Task: estimate the transition-state theory on rev-vdW-DF2//r2SCAN+rVV10 result for the reaction Hf(NMe2)4 → Hf(NMe2)3* + NMe2* (Hf(NMe2)4 = tetrakis(dimethylamido)hafnium) at a full inhibitor layer of butylsilane (bound by SiH3(nBu) → SiC4H11* + ½ H2; 4.7 per nm²) on clean W(110) surface (A = 1.48 nm², P = 10 Pa) (remark: not checked against measurements; from a constrained structure, not a true saddle; with estimated vibrations).
Answer: log10(k/s⁻¹) from the adsorbed state at 250 °C -49.9

Q: What does transition-state theory on HSE06-D3(BJ)//r2SCAN+rVV10 give for the reaction Ru(C5H5)* + H2 → RuH* + CpH on amorphous Al₂O₃ at an OH density of 7.2 nm⁻², with the O-Ru(C₅H₅)* product of RuCp2 + O-H* → O-Ru(C₅H₅)* + CpH (A = 1.11 nm², P = 10 Pa) (remark: not checked against measurements; a bond of the adsorbed molecule is much longer than in the gas; a lower path may exist; one patch of a glass that a learned potential made; the slab has a lower form; with estimated vibrations)?
A: The log10(k/s⁻¹) from the adsorbed state at 250 °C is 0.2.

Task: estimate the transition-state theory on optB88-vdW//r2SCAN+rVV10 result for the reaction N-H* + HfCp(NMe2)3 → N-Hf(NMe2)3* + CpH (HfCp(NMe2)3 = (cyclopentadienyl)tris(dimethylamido)hafnium) on SiO₂(101) (α-cristobalite, NH₂ coverage 4.9 nm⁻²) (A = 1.63 nm², P = 10 Pa) (remark: r2SCAN+rVV10 missed its lab check on sticking probabilities; a higher saddle may lie on the way; a lower path may exist; the slab has a lower form; the surface is metastable, as it has a lower form; with estimated vibrations).
Answer: log10(k/s⁻¹) from the adsorbed state at 250 °C -3.8

Task: estimate the transition-state theory on rev-vdW-DF2//r2SCAN+rVV10 result for the reaction O-H* + Ru(tmm)(CO)3 → O-Ru(CO)3(tmm·H)* (Ru(tmm)(CO)3 = tricarbonyl(trimethylenemethane)ruthenium) on (-111) facet of monoclinic HfO₂ bearing 2.3 terminal and 2.3 bridging hydroxyl (OH) groups per square nanometer (A = 1.31 nm², P = 10 Pa) (remark: this method missed its lab check on sticking probabilities; a lower path may exist; the adsorbed and transition states count from slightly different forms of the surface; the reference surface relaxed to a lower form; the surface rearranged as it relaxed; with estimated vibrations).
Answer: log10(k/s⁻¹) from the adsorbed state at 250 °C -0.1

Q: What does transition-state theory on rev-vdW-DF2//r2SCAN+rVV10 give for the reaction Ru(PhEt)(Et-chd) → C16H21Ru* + H* (by C-H scission; Ru(PhEt)(Et-chd) = (1-ethyl-1,4-cyclohexadiene)(ethylbenzene)ruthenium) on TiN(111), with a full layer of O in the places of the next N, and H on one O in three (0.93 nm² cell, gas at 10 Pa) (remark: this method missed its lab check on sticking probabilities; crowded by its periodic images; with estimated vibrations)?
A: The log10(k/s⁻¹) from the adsorbed state at 250 °C is -18.8.

Task: estimate the transition-state theory on optB88-vdW//r2SCAN+rVV10 result for the reaction WCl5 → WCl4* + Cl* on clean Mo(110) surface (A = 1.12 nm², P = 10 Pa) (remark: r2SCAN+rVV10 missed its lab check on sticking probabilities; a lower path may exist; a structure isn't fully relaxed; with estimated vibrations).
Answer: log10(k/s⁻¹) from the adsorbed state at 250 °C 11.4

Task: estimate the transition-state theory on rev-vdW-DF2//r2SCAN+rVV10 result for the reaction O-H* + Ru(EtCp)2 → O-Ru(EtCp)* + EtCpH (Ru(EtCp)2 = bis(ethylcyclopentadienyl)ruthenium) at a full inhibitor layer of (dimethylamino)trimethylsilane (bound by SiMe3(NMe2) + H* → SiC3H9* + C2H7N; 2.8 per nm²), less one molecule per cell, on wurtzite-type CoO(0001) surface with a bridging OH coverage of 5.7 nm⁻² (model of the native oxide of Co) (A = 1.40 nm², P = 10 Pa) (remark: not checked against measurements; this method nearly closes the oxide's gap; with estimated vibrations).
Answer: log10(k/s⁻¹) from the adsorbed state at 250 °C -11.1

Task: estimate the transition-state theory on optB88-vdW//r2SCAN+rVV10 result for the reaction Hf(NMe2)4 → C8H23HfN4* + H* (by C-H scission; Hf(NMe2)4 = tetrakis(dimethylamido)hafnium) at a full inhibitor layer of 1,2-ethanedithiol (bound by ethanedithiol → C2H5S2* + ½ H2; 3.2 per nm²), less one molecule per cell, on clean Ru(0001) surface (A = 1.57 nm², P = 10 Pa) (remark: not checked against measurements; with estimated vibrations).
Answer: log10(k/s⁻¹) from the adsorbed state at 250 °C 1.1

Task: estimate the transition-state theory on optB88-vdW//r2SCAN+rVV10 result for the reaction Ru(dmpd)2 → C14H21Ru* + H* (by C-H scission; Ru(dmpd)2 = bis(2,4-dimethylpentadienyl)ruthenium) at a full inhibitor layer of butanethiol (bound by BuSH → C4H9S* + ½ H2; 6.1 per nm²) on clean Cu(111) surface (A = 1.48 nm², P = 10 Pa) (remark: not checked against measurements; a surface atom is drawn up, over an unknown barrier; from a constrained structure, not a true saddle; with estimated vibrations).
Answer: log10(k/s⁻¹) from the adsorbed state at 250 °C -30.6

Q: What does transition-state theory on optB88-vdW//r2SCAN+rVV10 give for the reaction Ru(dmbd)(CO)3 → RuC9H10O3* (in which the surface's Si-N bond parts; Ru(dmbd)(CO)3 = tricarbonyl(2,3-dimethylbutadiene)ruthenium) on amorphous Si3N4 with 4.3 F and 4.3 NH per nm² (1.16 nm² cell, gas at 10 Pa) (remark: r2SCAN+rVV10 missed its lab check on sticking probabilities; its edge-sharing tetrahedra may be unusually reactive; one patch of a glass that a learned potential made; the slab has a lower form; with estimated vibrations)?
A: The log10(k/s⁻¹) from the adsorbed state at 250 °C is -8.1.

Task: estimate the transition-state theory on rev-vdW-DF2//r2SCAN+rVV10 result for the reaction HfCp2Cl2 → C10H9Cl2Hf* + H* (by C-H scission, with the H going to the surface's N; HfCp2Cl2 = dichlorobis(cyclopentadienyl)hafnium) on pristine cubic TaN(100), distorted (A = 1.54 nm², P = 10 Pa) (remark: this method missed its lab check on sticking probabilities; a structure isn't fully relaxed; its electronic state is in doubt; the ideal slab's distortion is peculiar to this cell; with estimated vibrations).
Answer: log10(k/s⁻¹) from the adsorbed state at 250 °C 6.3